First-principles data

formula, system, theory, remark, result
α-cristobalite SiO2(101) with 4.9 single Si-OH groups per nm², "reaction O-Si(nPr)(OMe)2* + H → O-Si(OMe)2* + C3H8 (ligand's removal by a hydrogen atom; following O-H* + Si(nPr)(OMe)3 → O-Si(nPr)(OMe)2* + MeOH; the grafted Si is bonded to one O of the surface), A = 1.63 nm² per surface cell", transition-state theory on RPBE//r2SCAN+rVV10, not checked against measurements, "log10 of the rate of crossing the barrier in s⁻¹ (from the gas at 1 Torr, per free site, 100 °C) -10.5; log10 of the rate of crossing the barrier in s⁻¹ (from the gas at 1 Torr, per free site, 200 °C) -7.1; log10 of the rate of crossing the barrier in s⁻¹ (from the gas at 1 Torr, per free site, 300 °C) -4.9; log10 of the rate of crossing the barrier in s⁻¹ (from the gas at 1 Torr, per free site, 400 °C) -3.4"
silicon (100) surface in the 2×1 reconstruction with one hydrogen atom at each end of every dimer, "etch step (*Si)2(*SiH)SiBr + HF(g) → (*Si)2SiBrF + *SiH2 (HF breaking the Si-Si dimer bond), simulation cell of 1.18 nm²", transition-state theory on RPBE//r2SCAN+rVV10, r2SCAN+rVV10 missed its lab check on barriers, "log10 of the rate of crossing the barrier in s⁻¹ (from the gas at 1 Torr, per free site, 25 °C) -26.0; log10 of the rate of crossing the barrier in s⁻¹ (from the gas at 1 Torr, per free site, 250 °C) -13.5; log10 of the rate of crossing the barrier in s⁻¹ (from the gas at 1 Torr, per free site, 600 °C) -6.7"
clean Si(001)-(2×1) whose top two atomic layers are Ge, "reaction SiH4(g) → SiH3* + H* (dissociative adsorption) at the two atoms of one dimer (bare Ge and bare Ge), A = 2.36 nm² per surface cell", transition-state theory on RPBE//r2SCAN+rVV10, r2SCAN+rVV10 missed its lab check on barriers, "log10 of the rate of crossing the barrier in s⁻¹ (from the gas at 1 Torr, per free site, 400 °C) -3.6; log10 of the rate of crossing the barrier in s⁻¹ (from the gas at 1 Torr, per free site, 600 °C) -2.0; log10 of the rate of crossing the barrier in s⁻¹ (from the gas at 1 Torr, per free site, 800 °C) -0.9; log10 of the rate of crossing the barrier in s⁻¹ (from the gas at 1 Torr, per free site, 1000 °C) -0.2"